Simulation summary

Crystal	Space group	Method	Remark	Result
CsLiSO4	F-43m	vdW-DF2	-	Poisson's ratio (Hill) 0.273; aggregate compressional wave velocity V_P 4.690 km/s; polycrystalline shear wave velocity 2.622 km/s; Debye temperature from elastic constants 333.6 K
Zr2AgIn	Cmmm	GGA-PBEsol	-	Poisson's ratio (Hill) 0.324; aggregate compressional wave velocity V_P 4.513 km/s; polycrystalline shear wave velocity 2.305 km/s; Debye temperature from elastic constants 282.4 K
MgInGa4Se8	F-43m	HSE06	-	Poisson's ratio (Hill) 0.386
Hf2CoP	Amm2	GGA-PBEsol	-	Poisson's ratio (Hill) 0.297; aggregate compressional wave velocity V_P 4.974 km/s; polycrystalline shear wave velocity 2.674 km/s; Debye temperature from elastic constants 355.5 K
Hf3NbC4	Pm-3m	GGA-PBEsol	-	Poisson's ratio (Hill) 0.201; aggregate compressional wave velocity V_P 6.721 km/s; polycrystalline shear wave velocity 4.111 km/s; Debye temperature from elastic constants 592.2 K
Mn2AlIn3	Fmmm	GGA-PBEsol	-	Poisson's ratio (Hill) 0.236; aggregate compressional wave velocity V_P 4.774 km/s; polycrystalline shear wave velocity 2.807 km/s; Debye temperature from elastic constants 345.9 K
LiCuHfBr6	R3	GGA-PBEsol	doubtful: two programs disagree under PBEsol	Poisson's ratio (Hill) 0.253
B2 RuHf	Pm-3m	PET-OMAD-S (machine-learned potential)	-	Poisson's ratio (Hill) 0.286; aggregate compressional wave velocity V_P 4.823 km/s; polycrystalline shear wave velocity 2.643 km/s; Debye temperature from elastic constants 344.6 K